formula & case & theory & remark & magnitude of the lateral cation–anion polar displacement at the film's mid-thickness [Å] & mid-film cation–anion polar displacement (out-of-plane magnitude) [Å] \\
\hline
isolated slab with 2 metal-atom layers built from bulk P21/c Hf0.5Zr0.5O2 in the (010) orientation & Hf and Zr ordered on alternating planes, unpassivated & r2SCAN+rVV10 & not checked against measurements; it may have no barrier to the lower form; only metastable & 0.084 & 0.025 \\
freestanding HfO2 membrane with (101) faces and 5 cation layers, derived from the centrosymmetric Pbcn polymorph & pristine surface, indexed using lattice parameters 4.9, 5.7 and 5.2 Å & r2SCAN+rVV10 & not checked against measurements & 0.062 & 0.000 \\